DFT results

We ran DFT (PBEsol) on In diffusion along the Σ5 (210)[001] symmetric tilt grain boundary in fcc Rh (remark: the same calculation in r2SCAN missed its lab check) and found that its migration barrier of the pair of substitutional In and a vacancy on Rh sites (along [001]) is 2.00 eV, its migration barrier of the pair of substitutional In and a vacancy on Rh sites (along [1-20]) is 2.34 eV, its migration barrier of the In interstitial or interstitialcy (along [001]) is 1.67 eV and its migration barrier of the In interstitial or interstitialcy (along [1-20]) is 2.26 eV.